DFT results

When tetragonal GeN2Th2 (I4/mmm, No. 139) (compare: mixture) is calculated with RPBE against the same mixture relaxed again, the RPBE reaction energy for formation from the competing phases is 69 meV/atom.

We ran r2SCAN meta-GGA on orthorhombic GeScSe3 (Cmc21, No. 36) and found that its V/N is 25 Å³ per atom.

In the lab, MgSiN2 (Pna21) shows a density of 3.12 g/cm³ (X-ray density, X-ray powder diffraction). We ran r2SCAN meta-GGA on orthorhombic magnesium silicon nitride (Pna21, No. 33) and found that its volumetric mass density is 3.15 g/cm^3, its decomposition energy (negative if stable) is -215 meV/atom and its crystal binding energy relative to isolated atoms is 5.36 eV atom⁻¹.

We ran r2SCAN meta-GGA on GdGaSn2 (P4/mmm) and found that its net magnetic moment μ is 0.0 μB/atom.

When tetragonal CuGeHf (I4/mmm, No. 139) is calculated with r2SCAN meta-GGA, the net magnetic moment μ is 0.0 μB/atom.

When rhombohedral Mg5SSe4 (R-3m, No. 166) is calculated with r2SCAN meta-GGA, the modulus of elasticity in shear is 48 GPa and the Young modulus is 117 GPa.

When triclinic Cu3Mo2O9 (P-1, No. 2) is calculated with r2SCAN meta-GGA, the modulus of elasticity in shear is 25 GPa and the Young modulus is 65 GPa.

We ran r2SCAN meta-GGA on tetragonal Ge2Rh2Tb (I4/mmm, No. 139) and found that its enthalpy of formation is -1.0 eV atom⁻¹.